Calculations on an O atom (bonded to 3 Ga; 2.64 Å from the defect) at an O vacancy (charge +2; the missing O was bonded to 4 Ga; nearest metals Ga at 2.1 Å, Ga at 2.3 Å, Ga at 2.4 Å, Ga at 2.7 Å and Ga at 3.1 Å) in amorphous oxide of In and Ga in the atomic ratio 1:5 with r²SCAN (remark: not checked against measurements; a learned potential made the glass; includes a lasting rearrangement of the glass; without the cell's charged background, about 0.2 eV higher per unit of positive charge; with the core hole its sign may differ) yield an O 1s XPS binding energy shift (initial-state approximation) referenced to the mean of all O sites in the defect-free film of 0.66 eV and an initial-state O 1s core-level binding energy shift relative to the same atom in the defect-free structure of 0.33 eV.